DFT-r2SCAN run on low-density amorphous InGaZnO4 (4.75 g/cm³), O atom (bonded to 3 In and 1 Zn; 3.67 Å from the defect) at an O vacancy (charge +2; the missing O was bonded to 1 In, 1 Ga and 1 Zn; nearest metals In at 2.4 Å, Zn at 2.5 Å, Ga at 3.0 Å, Ga at 3.4 Å and Zn at 3.8 Å) (remark: not checked against measurements; a learned potential made the glass; includes a lasting rearrangement of the glass; without the cell's charged background, about 0.2 eV higher per unit of positive charge; with the core hole its sign may differ) finished: O 1s XPS binding energy shift (initial-state approximation) referenced to the mean of all O sites in the defect-free film = -0.12 eV, initial-state O 1s core-level binding energy shift relative to the same atom in the defect-free structure = -0.12 eV